DFT results

SiF₄ on an amorphous SiO₂ surface with an Si-CH₃ density of 4.1 nm⁻², non-dissociative adsorption, θ = 0.69 nm⁻² / HSE06-D3//r2SCAN+rVV10 (remark: not checked against measurements; one small patch, and a learned potential made the glass) / adsorption energy, defined as E(adsorbate/surface) − E(surface) − E(free adsorbate): -0.42 eV
GaMe adsorbed on hydroxylated α-Al2O3(0001), with 15.3 bridging OH per nm², non-dissociative adsorption, θ = 0.73 nm⁻² / HSE06-D3//r2SCAN+rVV10 (remark: not checked against measurements) / adsorption energy, defined as E(adsorbate/surface) − E(surface) − E(free adsorbate): -0.97 eV
Zr(NEtMe)4 adsorbed on Ru(0001), with a full layer of H in fcc hollows, non-dissociative adsorption, θ = 0.63 nm⁻² / r2SCAN+rVV10 (remark: not checked against measurements) / adsorption energy, defined as E(adsorbate/surface) − E(surface) − E(free adsorbate): -1.20 eV
SiMe3Cl adsorbed on Si(100)-(2×1), with one OH and one H on each dimer, and every OH on the same side of the row, non-dissociative adsorption, θ = 0.85 nm⁻² / rev-vdW-DF2//r2SCAN+rVV10 (remark: not checked against measurements) / adsorption energy, defined as E(adsorbate/surface) − E(surface) − E(free adsorbate): -0.46 eV
AlHMe2 adsorbed on hydroxylated monoclinic HfO2(-111), with 2.3 terminal OH and 2.3 bridging OH per nm², non-dissociative adsorption, θ = 0.76 nm⁻² / HSE06-D3//r2SCAN+rVV10 (remark: not checked against measurements; counts from the monomer, though the vapour can be largely dimers; a bond of the surface opens) / adsorption energy, defined as E(adsorbate/surface) − E(surface) − E(free adsorbate): -2.84 eV
MoH2(EtCp)2 adsorbed on Mo(110) / r2SCAN+rVV10//rev-vdW-DF2 (remark: the same calculation in rev-vdW-DF2 missed its lab check) / energy of adsorption (negative = exothermic): -5.22 eV / formation energy w.r.t. Mo(s) + CH₄(g) + H₂(g): 10.47 eV